crystal	symmetry	case	method	result	expt.
SnO2	P42/nmc	-	PBE	lowest optical phonon at the zone centre (negative if imaginary) 94.09 cm⁻¹	-
monoclinic ordered Sn0.25Ge0.375Si0.375	Cm	+0.5% axial strain in the [100] direction	GFN1-xTB (tight binding)	volume 25.1 Å³/atom	-
trigonal InGa2N3	P3m1	-	GW (G₀W₀@PBE)	theoretical band gap 1.16 eV	-
tetragonal plumbous iodide	P42/mnm	-	SCAN	theoretical band gap 2.28 eV	PbI2 (P-3m1): band gap 2.32 eV (298 K, direct)